formula  symmetry  system  theory  remark  result
HfSiO4  I41/amd  B on Si's site next to Si on Hf's site, charge -1, Cs symmetry, local vibrational mode: the highest of 3, mostly of atoms other than the defect's B, in a phonon gap  DFT (r2SCAN)  -  fraction of the mode's kinetic energy on one O atom 1.57 Å from the defect B atom 0.50; fraction of the mode's kinetic energy on one O atom 1.53 Å from the defect B atom 0.09; fraction of the mode's kinetic energy on a nearby Si atom 0.08; mode kinetic energy fraction on the defect B 0.04; proportion of the vibrational mode's kinetic energy carried by an O neighbour 1.45 Å away from the B of the defect (greater share of 2 such neighbours) 0.04; proportion of the vibrational mode's kinetic energy carried by an O neighbour 1.45 Å away from the B of the defect (lesser share of 2 such neighbours) 0.04
wurtzite GaN  P63mc  B on Ga's site next to interstitial N, charge +2, Cs symmetry, local vibrational mode: the 7th highest of 11, mostly of atoms other than the defect's N and B, in a phonon gap  DFT (r2SCAN)  -  fraction of the mode's kinetic energy on one N atom 1.47 Å from the defect B atom 0.37; E_kin(atom)/E_kin(mode) for N at 1.40 Å from the defect N (larger ratio of 2 such atoms) 0.14; fraction of the mode's kinetic energy on one N atom 1.46 Å from the defect B atom 0.07; fractional contribution to the mode kinetic energy from the lesser contributor of 2 nitrogen atoms 1.40 Å from the defect's nitrogen 0.07; fraction of the mode's kinetic energy on a nearby N atom 0.06; mode kinetic energy fraction on the defect B 0.04
hexagonal GeO2  -  Al–P defect pair (Al_Ge–P_Ge), charge 0, C1 symmetry, local vibrational mode: the highest of 12, mainly a stretch of O-P  DFT (r2SCAN)  -  fraction of the mode's kinetic energy on one O atom 1.50 Å from the defect P atom 0.60; mode kinetic energy fraction on the defect P 0.35; polar angle θ of the displacement relative to c (defect P) 67 degrees
α-Ge  -  C–N defect pair (C_Ge–N_Ge), at the measured lattice, charge 0, C3v symmetry, local vibrational mode: the 3rd highest of 3  DFT (r2SCAN)  the cell may be too small  mode kinetic energy fraction on the defect C 0.79; squared amplitude of the normalized mass-weighted eigenvector on a Ge atom 2.00 Å from the defect C, largest of 3 such values 0.04; fraction of the mode's kinetic energy on a Ge atom 2.00 Å from the defect's C atom (2nd largest fraction among 3 such atoms) 0.04; fraction of the mode's kinetic energy on a Ge atom 2.00 Å from the defect's C atom (3rd largest fraction among 3 such atoms) 0.04; mode kinetic energy fraction on the defect N 0.02; angle between ⟨111⟩ and the displacement of the defect C atom 0 degrees
HfO2  Pca2_1  C–Sr defect pair (C_O–Sr_Hf), charge +1, at a 3-fold site of O, C1 symmetry, local vibrational mode: the highest of 2  DFT (r2SCAN)  -  mode kinetic energy fraction on the defect C 0.63; fraction of the mode's kinetic energy on one O atom 1.39 Å from the defect C atom 0.28; fraction of the mode's kinetic energy on one O atom 1.42 Å from the defect C atom 0.09
bixbyite In2O3  Ia-3  N on O's site next to Si on In's site, charge +4, C1 symmetry, local vibrational mode: the 3rd highest of 6 found about its light atoms  DFT (r2SCAN)  the defect has a further local mode, which wasn't calculated  fraction of the mode's kinetic energy on one O atom 1.64 Å from the defect Si atom 0.42; mode kinetic energy fraction on the defect Si 0.35; fraction of the mode's kinetic energy on one O atom 1.65 Å from the defect Si atom 0.10; fraction of the mode's kinetic energy on one O atom 1.61 Å from the defect Si atom 0.09; angle between ⟨111⟩ and the displacement of the defect Si atom 24 degrees
2H-WSe2  -  Cl–O defect pair (Cl_Se–O_Se), 2H polytype, at the measured lattice, charge 0, Cs symmetry, local vibrational mode: the 2nd highest of 4  DFT (r2SCAN)  -  mode kinetic energy fraction on the defect O 0.95; kinetic energy distribution (KED) fraction for one tungsten atom 2.06 Å from the defect's oxygen 0.03; polar angle θ of the displacement relative to c (defect O) 78 degrees
zinc-blende InP  -  Si–H defect pair (Si_In–H_i), charge 0, C3v symmetry, local vibrational mode: the 4th highest of 7, mostly of atoms other than the defect's H and Si  DFT (r2SCAN)  may lie within the host's longitudinal optical band  squared amplitude of the normalized mass-weighted eigenvector on a P atom 2.31 Å from the defect Si, largest of 3 such values 0.25; fraction of the mode's kinetic energy on a P atom 2.31 Å from the defect's Si atom (2nd largest fraction among 3 such atoms) 0.24; fraction of the mode's kinetic energy on a P atom 2.31 Å from the defect's Si atom (3rd largest fraction among 3 such atoms) 0.23; mode kinetic energy fraction on the defect Si 0.03